Calculated properties

1. Cl6 Li2 Rb1 Y1 [R-3]: MACE-MPA-0 (machine-learned potential) incompressibility 13 GPa
2. Ga1 La1 S1 Te1 [Pm]: r²SCAN incompressibility 44 GPa
3. Cu3 Fe1 Sb4 Te4 [Pm]: GGA-PBEsol (remark: not the ground state) incompressibility 52 GPa
4. Al1 N4 Sc1 Sn1 Zn1 [Pm]: PET-OMat-S (machine-learned potential) incompressibility 141 GPa